Simulation summary

Within rev-vdW-DF2, a parallel bilayer of PtSe2 on HfSe2 in AbC CaB stacking (stacking sequence read from the bottom up, capital letters denote anions, lattice-matched by strain) (remark: not checked against measurements; sensitive to the choice of valence shells) is found to have an energy difference ΔE from the AbC AbC configuration of 99.97 meV per unit cell and a vertical separation between the closest atomic planes of neighboring layers of 3.651 Å. Within LDA, a parallel bilayer of HfSe2 on ZrSe2 midway between AbC AbC and AbC BcA stacking (stacking sequence read from the bottom up, capital letters denote anions, lattice-matched by strain) (remark: not checked against measurements; rough, as the gap is nearly or fully closed) is found to have an energy difference ΔE from the AbC AbC configuration of 42.20 meV per unit cell, a vertical separation between the closest atomic planes of neighboring layers of 3.035 Å and an electrostatic potential offset between vacuum plateaus (top minus bottom) of 49.5 mV. a parallel bilayer of SnSe2 on ZrSe2 in AbC CaB stacking (stacking sequence read from the bottom up, capital letters denote anions, lattice-matched by strain) was studied in HSE06-D3(BJ) on r2SCAN+rVV10 geometries (remark: not checked against measurements; sensitive to the layer spacing, which this method didn't relax), where its energy difference ΔE from the AbC AbC configuration equals 138.76 meV per unit cell. Within HSE06-D3(BJ) on r2SCAN+rVV10 geometries, a parallel bilayer of SnS2 on ZrS2 in AbC CaB stacking (sites lettered from the bottom, anions in capitals, strained to a common lattice) (remark: not checked against measurements; sensitive to the layer spacing, which this method didn't relax) is found to have an energy difference ΔE from the AbC AbC configuration of 115.15 meV per unit cell. Within LDA, a parallel bilayer of PtSe2 on ZrS2 in AbC CaB stacking (stacking sequence read from the bottom up, capital letters denote anions, lattice-matched by strain) (remark: not checked against measurements) is found to have an energy difference ΔE from the AbC AbC configuration of 93.67 meV per unit cell, a vertical separation between the closest atomic planes of neighboring layers of 3.459 Å and an electrostatic potential offset between vacuum plateaus (top minus bottom) of 238.5 mV. a parallel bilayer of PtSe2 on SnS2 midway between AbC AbC and AbC BcA stacking (stacking sequence read from the bottom up, capital letters denote anions, lattice-matched by strain) was studied in optB86b-vdW (remark: not checked against measurements; sensitive to the choice of valence shells), where its energy difference ΔE from the AbC AbC configuration equals 23.47 meV per unit cell and its vertical separation between the closest atomic planes of neighboring layers equals 3.032 Å. Within rev-vdW-DF2, a parallel two-layer stack with HfSe2 (AbC) below and SnSe2 (BcA) above (stacking sequence read from the bottom up, capital letters denote anions, lattice-matched by strain) (remark: not checked against measurements; sensitive to the choice of valence shells) is found to have an energy difference ΔE from the AbC AbC configuration of 20.28 meV per unit cell and a vertical separation between the closest atomic planes of neighboring layers of 3.126 Å. Within r2SCAN+rVV10, a parallel bilayer of HfSe2 with its upper layer shifted 5/6 of the cell's long diagonal from AbC CaB stacking (sites lettered from the bottom, anions in capitals, AbC AbC is at 1/3) (remark: not checked against measurements) is found to have an energy difference ΔE from the AbC AbC configuration of 56.37 meV per unit cell and a vertical separation between the closest atomic planes of neighboring layers of 3.516 Å. Within r2SCAN+rVV10, a parallel bilayer of SnS2 with its upper layer shifted 5/6 of the cell's long diagonal from AbC CaB stacking (sites lettered from the bottom, anions in capitals, AbC AbC is at 1/3) (remark: not checked against measurements) is found to have an energy difference ΔE from the AbC AbC configuration of 49.03 meV per unit cell and a vertical separation between the closest atomic planes of neighboring layers of 3.494 Å.